{"compound": "SrRhGa4Ge2", "space_group": "P4/mmm", "method": "r2SCAN", "spectral reflectance R(λ) at 450 nm [%]": 51, "spectral reflectance R(λ) at 550 nm [%]": 56, "spectral reflectance R(λ) at 633 nm [%]": 57, "spectral reflectance R(λ) at 650 nm [%]": 58}
{"compound": "La4BiSbTe2", "space_group": "P2/m", "method": "r²SCAN+rVV10", "spectral reflectance R(λ) at 450 nm [%]": 34, "spectral reflectance R(λ) at 550 nm [%]": 31, "spectral reflectance R(λ) at 633 nm [%]": 29, "spectral reflectance R(λ) at 650 nm [%]": 29}
{"compound": "Zr2Ni4AlSb", "space_group": "P-3m1", "method": "r2SCAN", "spectral reflectance R(λ) at 450 nm [%]": 50, "spectral reflectance R(λ) at 550 nm [%]": 49, "spectral reflectance R(λ) at 633 nm [%]": 46, "spectral reflectance R(λ) at 650 nm [%]": 45}
{"compound": "ZrCuAu", "space_group": "I4mm", "method": "r2SCAN", "spectral reflectance R(λ) at 450 nm [%]": 44, "spectral reflectance R(λ) at 550 nm [%]": 54, "spectral reflectance R(λ) at 633 nm [%]": 55, "spectral reflectance R(λ) at 650 nm [%]": 55}